Simulation summary

compound & case & functional & remark & infrared intensity (per cell, field normal to the surface) [km/mol] \\
\hline
SiO$_{2}$(101) (α-cristobalite, 4.9 single silanols/nm²) & band of the bend of OH bonded to Hf and Si (one mode per cell) at the reacting site after the step O-HfBr3* + H2S → O-HfBr2(SH)* + HBr (earlier: HfBr4 binds at O-H and loses Br as HBr), 1.6 nm² cell & r2SCAN+rVV10 & not checked against measurements; the product may have lower forms & 140 \\